| Crystal | Space group | Case | Method | Result |
|---|---|---|---|---|
| Ta2Rh5Ni | Pbam | - | DFT (PBEsol) | DOS near E_F (about ±0.4 eV) 0.642 states/eV per atom |
| Ag2HgSnSe2Te2 | C2 | gold dopant on a silver site, sublattice concentration 1/8 | DFT (PBEsol) | calculated energy of the lowest unoccupied state relative to the highest occupied state 0.000 eV |